Simulation summary

Sc5TeSe5 [P-1], neutral vacant Se site (Va_Se) (site 1 of 3), 33-atom cell
functional: AM05
near-Fermi-level density of states (DOS, window half-width ≈ 0.4 eV): 0.593 states/eV per atom

Pt4Au8GaSn11 [C2]
functional: SOGGA
near-Fermi-level density of states (DOS, window half-width ≈ 0.4 eV): 0.394 states/eV per atom

Y2Au3Si [Pmm2]
functional: SOGGA
near-Fermi-level density of states (DOS, window half-width ≈ 0.4 eV): 0.475 states/eV per atom

Hf6IrSb2 [P31m], Bi substituting for Sb, 1 in 6
functional: TM
near-Fermi-level density of states (DOS, window half-width ≈ 0.4 eV): 0.623 states/eV per atom

TaNb4VN6 [R3], Fe replacing vanadium (Fe_V), 1 in 4
functional: r2SCAN meta-GGA
near-Fermi-level density of states (DOS, window half-width ≈ 0.4 eV): 0.209 states/eV per atom
spin polarisation in the vicinity of the Fermi level: 2.24 %
total spin magnetic moment of the cell: 2.65 Bohr magnetons
maximum local spin moment: 3.180 Bohr magnetons

In3Sn [Pm-3m], neutral Sn antisite on the In site (Sn_In), 32-atom cell
functional: HSE06 hybrid DFT
remark: doubtful
near-Fermi-level density of states (DOS, window half-width ≈ 0.4 eV): 0.469 states/eV per atom

La8Ge5As [I-4], neutral vacant La site (Va_La) (site 1 of 2), 28-atom cell
functional: HISS
near-Fermi-level density of states (DOS, window half-width ≈ 0.4 eV): 0.359 states/eV per atom

Ir3Rh15Al16Ga2 [C2/m], far pair
functional: HSE06 hybrid DFT
near-Fermi-level density of states (DOS, window half-width ≈ 0.4 eV): 0.231 states/eV per atom

cobalt distannide [I4/mcm], Ni replacing Sn (Ni_Sn), 6.25% Ni
functional: HSE06 hybrid DFT
near-Fermi-level density of states (DOS, window half-width ≈ 0.4 eV): 0.390 states/eV per atom

Co9B2Si4 [I-42m], neutral vacant Co site (Va_Co) (12-fold site), 30-atom cell
functional: HSE06 hybrid DFT
near-Fermi-level density of states (DOS, window half-width ≈ 0.4 eV): 0.162 states/eV per atom
spin polarisation in the vicinity of the Fermi level: 47.91 %
total spin magnetic moment of the cell: 15 Bohr magnetons
maximum local spin moment: 1.432 Bohr magnetons

Y2PoTe [P4/mmm]
functional: rev-vdW-DF2
near-Fermi-level density of states (DOS, window half-width ≈ 0.4 eV): 0.591 states/eV per atom
ΔE_mix vs. Fm-3m YPo and Fm-3m YTe: 9.949 meV atom⁻¹

SrMg6Al2 [P4/mmm]
functional: AM05
near-Fermi-level density of states (DOS, window half-width ≈ 0.4 eV): 0.450 states/eV per atom

Hf3VS4Se4 [Pm]
functional: TM
near-Fermi-level density of states (DOS, window half-width ≈ 0.4 eV): 0.309 states/eV per atom
spin polarisation in the vicinity of the Fermi level: 71.89 %
maximum local spin moment: 1.253 Bohr magnetons

ScRu2P2 [I4/mmm]
functional: optB86b-vdW
near-Fermi-level density of states (DOS, window half-width ≈ 0.4 eV): 0.395 states/eV per atom

Zr3ZnN [Cmcm], neutral vacant Zr site (Va_Zr) (14-fold site), 30-atom cell
functional: BEEF-vdW
near-Fermi-level density of states (DOS, window half-width ≈ 0.4 eV): 0.724 states/eV per atom

In3GeO6 [Cmc2_1], neutral Ge antisite on the In site (Ge_In) (5-fold site), 40-atom cell
functional: HSE06 hybrid DFT
near-Fermi-level density of states (DOS, window half-width ≈ 0.4 eV): 0.072 states/eV per atom